Calculated properties

Crystal	Case	Theory	Remark	Monolayer thickness (top atom of the uncoated surface to top atom of the molecules, excluding H) [Å]
bare θ-TaN(0001), ending in Ta	ordered monolayer of the carboxylic acid C13H26O2 (R-COOH → RCOO* + ½ H2, R = dodecyl), 5.38 molecules per nm², 2 per cell	rev-vdW-DF2	this kind of calculation missed its lab check; a carboxylate has bent over, and binds through its carbon too	15.7
unmodified ZrO2(-111) in the monoclinic phase	ordered monolayer of the carboxylic acid C7HF5O2 (R-COOH → RCOO* + H*, R = pentafluorophenyl, H* on a surface anion), molecular coverage 2.25 nm⁻², 1 per periodic cell	rev-vdW-DF2	this kind of calculation missed its lab check	5.1
(111) face of bare rhodium	ordered monolayer of the phosphonic acid C18H39O3P (R-PO(OH)2 → RPO3* + H2, R = octadecyl), molecular coverage 4.02 nm⁻², 1 per periodic cell	rev-vdW-DF2	this kind of calculation missed its lab check	19.4
(111) face of bare copper	ordered monolayer of the carboxylic acid C8H8O2 (R-COOH → RCOO* + ½ H2, R = benzyl), molecular coverage 5.21 nm⁻², 2 per periodic cell	rev-vdW-DF2	this kind of calculation missed its lab check	7.5
unfunctionalized AlN(10-10)	ordered monolayer of the phosphonic acid C11H23O3P (R-PO(OH)2 → RPO3H* + H*, R = undec-10-enyl, H* on a surface anion), molecular coverage 4.32 nm⁻², 2 per periodic cell	rev-vdW-DF2	this kind of calculation missed its lab check; protons moved, so the layer isn't quite the equation's product; the molecules pull a cation off the surface, and may etch it	13.9
uncoated rutile-phase TiO2(110)	ordered monolayer of the sulfonic acid C18H38O3S (R-SO3H → RSO3* + H*, R = octadecyl, H* on a surface anion), molecular coverage 3.49 nm⁻², 2 per periodic cell	rev-vdW-DF2	this kind of calculation missed its lab check; sensitive to the slab's thickness	16.8
(111) face of bare gold	ordered monolayer of the alcohol C10H5F17O (R-OH → RO* + ½ H2, R = 1H,1H,2H,2H-perfluorodecyl), molecular coverage 3.43 nm⁻², 1 per periodic cell	rev-vdW-DF2	this kind of calculation missed its lab check; without the herringbone reconstruction	13.2
bare tetragonal SrTiO3(001), TiO2-ended	ordered monolayer of the thiol C10H5F17S (R-SH → RS* + H*, R = 1H,1H,2H,2H-perfluorodecyl, H* on a surface anion), molecular coverage 2.2 nm⁻², 2 per periodic cell	rev-vdW-DF2	this kind of calculation missed its lab check	10.5
bare Al(111)	ordered monolayer of the sulfonic acid C10H5F17O3S (R-SO3H → RSO3* + ½ H2, R = 1H,1H,2H,2H-perfluorodecyl), 2.9 molecules per nm², 1 per cell	rev-vdW-DF2	this kind of calculation missed its lab check	13.6
clean wurtzite ZnO(10-10)	ordered monolayer of the sulfonic acid C8H18O3S (R-SO3H → RSO3* + H*, R = octyl, H* on a surface anion), molecular coverage 2.39 nm⁻², 2 per periodic cell	rev-vdW-DF2	this kind of calculation missed its lab check	7.6
bare RuAl(110)	ordered monolayer of the thiol C6HF5S (R-SH → RS* + ½ H2, R = pentafluorophenyl), 3.19 molecules per nm², 2 per cell	rev-vdW-DF2	this kind of calculation missed its lab check; r2SCAN+rVV10's magnetism here may be an artefact	6.3